Simulation summary

a Si vacancy near the interface of SiO2 on 4H-SiC(11-20) (4H-SiC region, 3.8 Å from interface no. 2, 4 C in the site's first coordination shell) was studied in TASK (remark: one site in one model; a metastable level in HSE06; the defect moves or rebonds away from this site; the same calculation in HSE06 missed its lab check), where its transition level above valence band of 4H-SiC (+1/-1) equals 1.38 eV. H at an interstitial site near the interface between (0001)-oriented 4H-SiC and its Al2O3 overlayer (5.2 Å into the 4H-SiC from interface 1, the Si face, (0001), of 4H-SiC against Al2O3, bonded to 1 C + 1 Si at charge +1, bonded to 4 Si at charge -1) was studied in TASK (remark: one site in one model; the same calculation in HSE06 missed its lab check), where its transition level above valence band of 4H-SiC (+1/-1) equals 1.45 eV.